DFT results

HSE06 ΔSCF on r2SCAN geometries gives B on Si's site next to interstitial Na in α-quartz SiO2 [P3221] (charge 0, atom: Na with 6 O at 2.14 to 2.54 Å and 1 B at 2.64 Å, part of the defect) (remark: such values missed their lab check, which had only other elements) a Na 1s core-level binding energy shift relative to interstitial Na in charge state +1 of -1.41 eV.
r2SCAN ΔSCF gives Al on Zn's site next to Na on Zn's site in wurtzite ZnO [P63mc] (charge 0, atom: Na with 4 O at 2.16 to 2.23 Å, part of the defect) (remark: such values missed their lab check, which had only other elements) a ΔEB(Na 1s) relative to Na_Zn (q = -1) of 0.57 eV, an initial-state term of ΔEB(Na 1s) (reference: Na on the Zn site, defect charge -1) of 0.55 eV and a final-state component of the Na 1s CLS (vs. Na_Zn with q = -1) of 0.02 eV.